At the HSE12 level, a Mn dopant on an Ir site in Y2IrSi2 (C2/m) (1 in 6) shows a density of states within about 0.4 eV of the Fermi energy of 0.423 states/eV per atom.

According to LAK, a neutral vacancy on the Al sublattice (next to 8 Al and 2 Rh) in LaRhAl11 (P-1) (26-atom cell, from the pure elements) (remark: doubtful: it includes the strain energy of another functional's geometry) has a ΔEf of 0.47 eV.

At the r2SCAN level, the (111) facet of Mg2RuH6 (Fm-3m) (15.2 Å film) shows an E_vac − E_CBM of 2.01 eV.

At the PET-OMat-S (machine-learned potential) level, V substituting for Al in Ti2AlC MAX phase (P63/mmc) (1 in 8) shows a substitutional energy of 1.80 eV.